ordered AgFeRh4Al1.5Ga0.5 in I4/mmm, #139 was studied in HSE06 hybrid DFT (remark: doubtful: it includes the strain energy of another functional's geometry), where its ΔE_f equals -0.7 eV/atom.

A film with its surfaces parallel to the (110) planes of LaCoPdP2 (about 8 Å thick ({100} on the underlying tetragonal axes), with Ni for the outermost Co) was studied in HSE06 hybrid DFT, where its DOS within ~0.2 eV of E_F equals 0.366 states/eV per atom.